First-principles data

formula & space group & theory & arithmetic mean of the Voigt and Reuss shear moduli [GPa] & Young's modulus E in the Hill approximation [GPa] & single-crystal elastic constant C11 [GPa] & single-crystal elastic constant C12 [GPa] & single-crystal elastic constant C13 [GPa] \\
\hline
Ca2BeN2 & I4/mmm & PBEsol & 42.68 & 111.0 & 181.2 & 38.81 & 42.32 \\